DFT results

harmonic transition-state theory on rev-vdW-DF2 run on reaction Ru(C2H5)Cp(CO)2* + H* → RuCp(CO)2* + C2H6* on Ru(0001) (remark: this method missed its lab check on barriers) finished: log10 of the forward rate constant in s⁻¹ at 200 °C, per site at unit coverages = 1.2, log10 of the forward rate constant in s⁻¹ at 300 °C, per site at unit coverages = 3.3, log10 of the forward rate constant in s⁻¹ at 400 °C, per site at unit coverages = 4.9, log10 kb (s⁻¹ per site, unit coverages) at 300 °C = -5.8
transition-state theory with Eckart tunneling on ωB97M-V//ωB97X-D3(BJ) run on the gas-phase reaction Si(CH3)2(N(CH3)2)2 + Si(OH)(OSiH3)3 → Si(OH)(CH3)2(N(CH3)2) + Si(OSiH3)3(N(CH3)2), second reactant: a molecular model of a lone silanol; surface modeled: silica (remark: not checked against measurements) finished: log10 P_rxn (per collision, T = 100 °C, high-pressure limit) = -20.4, log10 P_rxn (per collision, T = 200 °C, high-pressure limit) = -18.2, log10 P_rxn (per collision, T = 300 °C, high-pressure limit) = -16.7, log10 P_rxn (per collision, T = 400 °C, high-pressure limit) = -15.6
r2SCAN on r2SCAN+rVV10 geometries run on clean C54-TiSi2(001), surface Ti atom (bonded to 7 Si, and to Cl of the adsorbate; level with the adsorbate-free surface's top heavy atom) beside adsorbed atomic Cl, 0.64 nm⁻² coverage (remark: the thin slab distorts; the surface is metastable, as it has a lower form; includes a rearrangement of the slab; a bond of the surface opens) finished: ground-state Bader charge of Ti = 1.26 e, final-state Bader charge of Ti, including the core-hole charge = 0.87 e
HISS run on N occupying the oxygen site in underdense a-InGaZnO4 (ρ = 5.24 g cm⁻³), at the oxygen site bound to gallium at 1.82 and 1.89 Å and to zinc at 2.03 Å before defect formation (remark: a learned potential made the glass; not checked against measurements, and a related check on crystals missed; one site in one model) finished: (+/-) charge transition level below the CBM = 1.52 eV, (+/-) charge transition level above the VBM = 1.70 eV